First-principles data

When tetragonal LiS2Y (space group I-42d, No. 122) is calculated with r²SCAN+rVV10, the volume is 25 Å^3/atom.
When cubic CGa2Gd6O (space group Fm-3m, No. 225) is calculated with GGA-PBEsol, the volume is 22 Å^3/atom.
We ran SCAN on trigonal Al3As2InN2 (space group P3m1, No. 156) and found that its volume is 17 Å^3/atom.
When Sn3Se4Te2 (space group P-3m1) (-1.6% uniaxial strain along [11-20]) is calculated with r²SCAN+D3(BJ), the volume is 28 Å^3/atom.
We ran rMS-RPBEl on tetragonal Al2AuBaPt (space group I4mm, No. 107) and found that its volume is 22 Å^3/atom.
We ran LDA on chalcopyrite As2MgSi (biaxial ε∥ = -1.5%, (001) plane) and found that its volume is 23 Å^3/atom.
When InAsS (space group P21/m) (+1.6% uniaxial strain along [100]) is calculated with GGA-PBEsol, the volume is 22 Å^3/atom.
We ran r²SCAN+rVV10 on Ba3Ta2O8 (space group R-3m) and found that its volume is 17 Å^3/atom.